When Sr(N3)2 (P21/m) is calculated with r2SCAN, the magnetization M is 0.00 Bohr magnetons per atom.
We ran PBE on CrMoCl<sub>6</sub> (R3, rhombohedral) and found that its magnetization M is 0.75 Bohr magnetons per atom.
We ran r2SCAN on VCrSb<sub>4</sub> (P4/nbm, tetragonal) and found that its magnetization M is 0.46 Bohr magnetons per atom.
We ran PBE on B3O4Cl (I41) and found that its magnetization M is 0.00 Bohr magnetons per atom.